Relaxed structures from a DFT study of Al(CH3CH(CH2)CH3)3 adsorbed on Al/Sc-terminated Al3Sc(111) precovered with 6.9 Br per nm²

They can include metastable forms and reference structures, such as a clean host or a free molecule. Learned potentials proposed many of the starting structures, and made any amorphous part.

A slab (Al85Br14C12H27Sc28), relaxed in rev-vdW-DF2 with the first 56 atoms held:
166
Lattice="15.3199 0 0 -7.66 13.2674 0 0 0 27.5" pbc="T T F"
Sc 0 0 6
Al 7.66 0 6
Al 2.736 0.948 6
Al 10.396 0.948 6
Sc 5.471 1.895 6
Al 13.131 1.895 6
Al 0.547 2.843 6
Al 8.207 2.843 6
Al 3.283 3.791 6
Sc 10.943 3.791 6
Al -1.641 4.738 6
Al 6.019 4.738 6
Sc 1.094 5.686 6
Al 8.754 5.686 6
Al -3.83 6.634 6
Al 3.83 6.634 6
Al -1.094 7.581 6
Sc 6.566 7.581 6
Al 1.641 8.529 6
Al 9.301 8.529 6
Sc -3.283 9.477 6
Al 4.377 9.477 6
Al -0.547 10.424 6
Al 7.113 10.424 6
Al -5.471 11.372 6
Sc 2.189 11.372 6
Al -2.736 12.32 6
Al 4.924 12.32 6
Al 6.019 0.316 8.364
Al 13.678 0.316 8.364
Al 1.094 1.264 8.364
Sc 8.754 1.264 8.364
Al 3.83 2.211 8.364
Al 11.49 2.211 8.364
Sc -1.094 3.159 8.364
Al 6.566 3.159 8.364
Al 1.641 4.107 8.364
Al 9.301 4.107 8.364
Sc 4.377 5.054 8.364
Al 12.037 5.054 8.364
Al -0.547 6.002 8.364
Al 7.113 6.002 8.364
Al 2.189 6.95 8.364
Sc 9.848 6.95 8.364
Al -2.736 7.897 8.364
Al 4.924 7.897 8.364
Sc 0 8.845 8.364
Al 7.66 8.845 8.364
Al -4.924 9.793 8.364
Al 2.736 9.793 8.364
Al -2.189 10.74 8.364
Sc 5.471 10.74 8.364
Al 0.547 11.688 8.364
Al 8.207 11.688 8.364
Sc -4.377 12.636 8.364
Al 3.283 12.636 8.364
Al 4.401 0.616 10.733
Al 7.119 1.601 10.74
Al 4.915 3.444 10.697
Al 12.561 3.496 10.688
Sc 7.635 4.416 10.746
Al 5.487 6.342 10.731
Al 0.547 7.249 10.697
Al 8.218 7.25 10.726
Al -4.355 8.251 10.711
Al 6.045 9.139 10.746
Al 1.082 10.104 10.718
Sc -1.064 12.018 10.69
Al -6.061 12.945 10.705
Al 1.673 12.916 10.718
Sc 12.056 0.644 10.774
Al -0.515 1.596 10.752
Sc 2.208 2.506 10.756
Al 9.874 2.534 10.754
Al 0.01 4.443 10.779
Al 2.733 5.384 10.765
Al 10.402 5.377 10.778
Sc 3.265 8.216 10.781
Al -1.651 9.165 10.777
Sc 8.76 10.102 10.799
Al 3.806 11.042 10.755
Al -3.832 11.095 10.819
Al 6.566 12.03 10.791
Sc -2.191 6.329 10.882
Al 7.707 0.047 13.032
Al 2.79 0.818 13.04
Al 13.187 2.033 12.951
Al 5.908 4.783 13.008
Al 9.375 8.42 12.99
Al 1.498 8.534 12.978
Al -0.583 10.434 13.017
Al -2.701 12.373 13.038
Al 10.344 0.902 13.121
Sc 5.52 1.909 13.121
Al 8.276 2.835 13.071
Al 0.606 2.886 13.089
Al 3.325 3.844 13.054
Al -1.578 4.65 13.137
Al 8.777 5.664 13.056
Al 3.905 6.644 13.133
Al 4.432 9.495 13.087
Al 7.085 10.466 13.126
Al 4.869 12.285 13.098
Sc 10.955 3.796 13.223
Sc 1.137 5.718 13.23
Al 11.4 6.676 13.178
Sc 6.603 7.614 13.188
Al -1.035 7.676 13.195
Sc 2.158 11.345 13.196
Al -5.517 11.472 13.198
Sc 15.28 0.049 13.262
Sc -3.308 9.53 13.277
Br 3.728 2.28 15.111
Br 7.082 5.754 15.169
Br 0.302 11.812 15.198
Br 0.393 1.78 15.323
Br 11.094 1.98 15.285
Br 7.229 2.209 15.294
Br -0.545 5.241 15.34
Br 7.319 9.178 15.297
Br 3.214 9.893 15.267
Br 5.88 12.504 15.33
Br 11.114 5.52 15.379
Br 2.843 6.252 15.361
Br -1.892 8.534 15.393
Br -4.667 10.672 15.393
H 5.241 0.069 16.831
H 5.085 3.91 17.116
H 8.648 0.663 17.477
H 2.578 3.849 17.466
H 3.827 0.737 17.623
H 8.535 3.272 17.724
H -1.393 11.194 17.664
C 4.837 0.334 17.831
H 10.317 0.724 18.087
C 5.287 3.749 18.191
H -3.749 11.687 18.204
C 9.262 0.658 18.395
H 10.19 3.282 18.37
H 6.157 4.393 18.427
Al 5.892 1.876 18.544
C 2.757 3.627 18.53
H 2.76 2.53 18.646
C 9.13 3.166 18.648
C -1.68 11.49 18.685
C -2.967 12.318 18.672
H 3.986 5.337 18.887
H 1.453 12.951 18.887
C 4.074 4.24 19.013
H 1.903 4.019 19.104
H -0.842 12.06 19.116
C 8.875 1.814 19.32
H 8.86 4.001 19.314
H -1.803 10.571 19.279
C 7.419 1.678 19.811
C -3.44 12.636 20.093
H -4.372 13.225 20.081
H 9.543 1.76 20.203
H 7.316 0.715 20.345
C 4.273 3.968 20.507
H 7.234 2.461 20.575
H -2.679 13.219 20.642
H 4.299 2.879 20.709
H -3.629 11.72 20.673
H 5.219 4.396 20.874
H 3.452 4.385 21.11
